Simulation summary

* Ca<sub>2</sub>B<sub>2</sub>O<sub>5</sub> (P2<sub>1</sub>/c, No. 14), n-type conduction: HSE06 + SOC thermoelectric power at 600 K and a carrier density of 1e+18 cm⁻³ -501 μV K⁻¹, thermoelectric power at 600 K and a carrier density of 1e+19 cm⁻³ -305 μV K⁻¹, thermoelectric power at 600 K and a carrier density of 1e+20 cm⁻³ -131 μV K⁻¹
* Cs<sub>3</sub>ZnCl<sub>5</sub> (I4/mcm, No. 140), n-type conduction: HSE06 + SOC thermoelectric power at 600 K and a carrier density of 1e+18 cm⁻³ -473 μV K⁻¹, thermoelectric power at 600 K and a carrier density of 1e+19 cm⁻³ -278 μV K⁻¹, thermoelectric power at 600 K and a carrier density of 1e+20 cm⁻³ -110 μV K⁻¹
* YAuO<sub>3</sub> (Pbcm, No. 57), valence-band holes: r2SCAN + SOC thermoelectric power at 600 K and a carrier density of 1e+18 cm⁻³ 781 μV K⁻¹, thermoelectric power at 600 K and a carrier density of 1e+19 cm⁻³ 583 μV K⁻¹, thermoelectric power at 600 K and a carrier density of 1e+20 cm⁻³ 384 μV K⁻¹, thermoelectric power at 600 K and a carrier density of 1e+21 cm⁻³ 188 μV K⁻¹
* antiperovskite Ca<sub>3</sub>SnO (Pm-3m, No. 221), valence-band holes: HSE06 + SOC thermoelectric power at 600 K and a carrier density of 1e+18 cm⁻³ 150 μV K⁻¹, thermoelectric power at 600 K and a carrier density of 1e+19 cm⁻³ 196 μV K⁻¹, thermoelectric power at 600 K and a carrier density of 1e+20 cm⁻³ 87 μV K⁻¹